We ran TASK on InGaAlN3 in Pmm2 and found that its calculated lowest direct band-gap energy E_dir is 2.223 eV. When orthorhombic LaAg4In in #65 is calculated with DFT-PBEsol, the speed of sound (longitudinal, polycrystalline) is 3.879 km s⁻¹, the polycrystalline transverse sound velocity is 1.959 km s⁻¹ and the θD from elastic constants is 236.4 K. We ran DFT-PBEsol on orthorhombic Cd2Be3S3Se2 in #44 (remark: doubtful) and found that its hole effective mass (harmonic mean over directions) is 0.408 mₑ. We ran DFT-PBEsol on orthorhombic Ga2Al2As3Sb in #35 (+3% uniaxial strain along [010]) and found that its V/N is 24.6 Å³/atom. When orthorhombic InGaB2As4 in #38 (on the lattice of InGaB2P4) is calculated with PET-MAD-S 1.6 (machine-learned potential) (remark: without LO-TO splitting), the highest Γ-point phonon frequency is 675 cm⁻¹. When hexagonal PdTe is calculated with r²SCAN+D3(BJ)-ATM, the resistivity–mean free path product in the basal plane is 12.93 10⁻¹⁶ Ω m² and the ρλ along the c-axis is 7.147 10⁻¹⁶ Ω m². When tetragonal TaNb2Mo2Rh in #107 (at 8 GPa) is calculated with DFT-r2SCAN (remark: without LO-TO splitting), the highest Γ-point phonon frequency is 275 cm⁻¹. We ran DFT-r2SCAN on CuZn2AlS4 in I-42m and found that its V/N is 19.0 Å³/atom. We ran rigid-ion Morse (force field) on Mg4ZrSnO8 in P2/m and found that its polycrystalline transverse sound velocity is 3.968 km s⁻¹ and its θD from elastic constants is 585.5 K. We ran DFT-PBEsol on Mg5ZnO6 in P-4m2 (at 6 GPa) (remark: without LO-TO splitting) and found that its highest Γ-point phonon frequency is 753 cm⁻¹. We ran DFT-r2SCAN on tetragonal Ir2PtNi in #119 (-0.75% biaxial strain in the (001) plane) and found that its a-axis length is 3.758 Å, its length of lattice vector c is 7.638 Å, its theoretical density is 19.65 g/cm^3, its average nearest-neighbour interatomic distance is 2.657 Å, its smallest first-neighbour distance of nickel is 2.657 Å and its d_max from Ni to its first coordination shell is 2.679 Å. We ran DFT (LDA) on cubic HfPtNiZn in #216 (-1% biaxial strain in the (111) plane) and found that its V/N is 14.4 Å³/atom. We ran r²SCAN+D3(BJ) on trigonal WTi2S5Te in #156 and found that its V/N is 19.6 Å³/atom. When orthorhombic BaCo2As2 in #69 is calculated with DFT-PBEsol (remark: doubtful: it relaxed to a cell whose proportions differ from the given one's by over 8%), the V/N is 18.6 Å³/atom. We ran r²SCAN+D3(BJ) on Tl2O2ClI in Pmm2 (+2.4% biaxial strain in the (001) plane) and found that its E(ε) − E(0) is 9.156 meV per atom and its ⟨σ∥⟩ (tension positive) is 2.558 GPa. When orthorhombic Ru2AgCu3 in #38 (at 6 GPa) is calculated with WC, the density of states within about 0.2 eV of the Fermi energy is 1.182 states/eV per atom.